crystal; case; functional; result
w-aluminium nitride; Ca incorporated on the Al sublattice, net charge +1, S = 1 spin state, roughly Cs-symmetric; HSE06; "total net spin on aluminum atoms -0.01 electrons; total net spin on calcium atoms 0.10 electrons; total net spin on nitrogen atoms 1.91 electrons"
alpha-aluminum(III) oxide; Nb incorporated on the Al sublattice, charge state +1, total spin 1/2, approximate point group C1; PBEsol on HSE06 geometries; "total net spin on aluminum atoms 0.03 electrons; total net spin on niobium atoms 0.73 electrons; total net spin on oxygen atoms 0.24 electrons"